Calculated properties

GaInZn₂MgO₆ (space group Pm), (001) in-plane biaxial strain of +1% by PET-OMat-S (machine-learned potential) => mean atomic volume 13 Å^3/atom
Te₂Se (space group P6₃mc) by rev-vdW-DF2 (remark: doubtful: the gap is so narrow that the bands may be inverted) => harmonic mean of the directional hole effective masses 0.224 m_0
Pt₂VLi (space group P4/mmm) by DFT-LDA => D(E) averaged from about 0.2 eV below to about 0.2 eV above EF 0.681 states/eV per atom, ⟨vF⟩ 4.648 10⁵ m/s
SnOs₂Zr (space group Fm3̄m) by r²SCAN (remark: doubtful) => average electron effective mass 0.63 m_0